DFT results

According to transition-state theory on r2SCAN+rVV10, the reaction HfCp(NMe2)3 → C11H22HfN3* + H* (by C-H scission; HfCp(NMe2)3 = (cyclopentadienyl)tris(dimethylamido)hafnium) at a full inhibitor layer of isopropanol (bound by iPrOH → C3H7O* + ½ H2; 4.0 per nm²), less one molecule per cell, on pristine W(110) (surface cell area 1.48 nm², p = 10 Pa) (remark: not checked against measurements; an unconfirmed saddle; with estimated vibrations) has an Arrhenius activation energy E_a with the adsorbed state as initial state, T = 250 °C of 0.79 eV, a log10 of the prefactor of the reaction from the adsorbed state in s⁻¹ at 250 °C of 8.2, a decadic logarithm of the rate coefficient in s⁻¹ for reaction out of the adsorbed state at 250 °C of 0.6 and a log10 of the reaction probability at 250 °C of -12.3.
According to transition-state theory on HSE06-D3(BJ)//r2SCAN+rVV10, the reaction N-H* + HfCp(OMe)3 → N-Hf(C5H5)(OMe)2* + MeOH (HfCp(OMe)3 = (cyclopentadienyl)trimethoxohafnium) on a-Si₃N₄ with an areal density of 4.3 per nm² for NH₂ and 4.3 per nm² for NH (surface cell area 1.16 nm², p = 10 Pa) (remark: r2SCAN+rVV10 missed its lab check on sticking probabilities; its edge-sharing tetrahedra may be unusually reactive; one patch of a glass that a learned potential made; the slab has a lower form) has an Arrhenius activation energy E_a with the adsorbed state as initial state, T = 250 °C of 0.61 eV, a decadic logarithm of the rate coefficient in s⁻¹ for reaction out of the adsorbed state at 250 °C of 7.4, a log10 k_r (reverse reaction, k_r in s⁻¹) at 250 °C of 12.7 and a log10 of the reaction probability at 250 °C of -3.4.
According to transition-state theory on rev-vdW-DF2//r2SCAN+rVV10, the reaction O-H* + Mo(NMe2)4 → O-Mo(NMe2)3* + HNMe2 (Mo(NMe2)4 = tetrakis(dimethylamido)molybdenum) at a full inhibitor layer of acetic acid (bound by AcOH + OH* → C2H3O2* + H2O; 3.4 per nm²), less one molecule per cell, on non-crystalline SiO₂ with 4.1 surface OH groups per square nanometer (surface cell area 1.45 nm², p = 10 Pa) (remark: not checked against measurements; from a constrained structure, not a true saddle; one patch of a glass that a learned potential made; the slab has a lower form; with estimated vibrations) has an Arrhenius activation energy E_a with the adsorbed state as initial state, T = 250 °C of 0.13 eV, a decadic logarithm of the rate coefficient in s⁻¹ for reaction out of the adsorbed state at 250 °C of 11.9, a log10 k_r (reverse reaction, k_r in s⁻¹) at 250 °C of 5.4 and a log10 of the reaction probability at 250 °C of -5.2.
At the transition-state theory on optB88-vdW//r2SCAN+rVV10 level, the reaction SiMe3(NEt2) → C7H18NSi* + H* (by C-H scission; SiMe3(NEt2) = (diethylamino)trimethylsilane) on pristine Ru(0001) (surface cell area 1.01 nm², p = 10 Pa) (remark: r2SCAN+rVV10 missed its lab check on sticking probabilities) shows an Arrhenius activation energy E_a with the adsorbed state as initial state, T = 250 °C of 0.44 eV, a decadic logarithm of the rate coefficient in s⁻¹ for reaction out of the adsorbed state at 250 °C of 7.7, a log10 k_r (reverse reaction, k_r in s⁻¹) at 250 °C of 3.8 and a log10 of the reaction probability at 250 °C of -1.3.
At the transition-state theory on HSE06-D3(BJ)//r2SCAN+rVV10 level, the reaction CH3O3S* + H2 → MeSO3H + H* at a full inhibitor layer of methanesulfonic acid (bound by MeSO3H + OH* → CH3SO3* + H2O; 3.6 per nm²) on non-crystalline Al₂O₃ with 7.2 surface OH groups per square nanometer (surface cell area 1.11 nm², p = 10 Pa) (remark: r2SCAN+rVV10 missed its lab check on layers' densities and losses; a lower path may exist; one patch of a glass that a learned potential made; the reference surface relaxed to a lower form; the slab has a lower form) shows an Arrhenius activation energy E_a with the adsorbed state as initial state, T = 250 °C of 2.15 eV, a decadic logarithm of the rate coefficient in s⁻¹ for reaction out of the adsorbed state at 250 °C of -10.2, a log10 k_r (reverse reaction, k_r in s⁻¹) at 250 °C of 7.1 and a log10 of the reaction probability at 250 °C of -24.3.
According to transition-state theory on r2SCAN+rVV10, the reaction O-H* + HfI4 → O-HfI3* + HI at a full inhibitor layer of trimethoxy(propyl)silane (bound by Si(nPr)(OMe)3 + H* → SiC5H13O2* + CH4O; 2.5 per nm²) on non-crystalline HfO₂ with 6.7 surface OH groups per square nanometer (surface cell area 1.19 nm², p = 10 Pa) (remark: not checked against measurements; an unconfirmed saddle; one patch of a glass that a learned potential made; with estimated vibrations) has an Arrhenius activation energy E_a with the adsorbed state as initial state, T = 250 °C of 0.61 eV, a log10 of the prefactor of the reaction from the adsorbed state in s⁻¹ at 250 °C of 12.2, a decadic logarithm of the rate coefficient in s⁻¹ for reaction out of the adsorbed state at 250 °C of 6.4, a log10 k_r (reverse reaction, k_r in s⁻¹) at 250 °C of 3.2 and a log10 of the reaction probability at 250 °C of -7.3.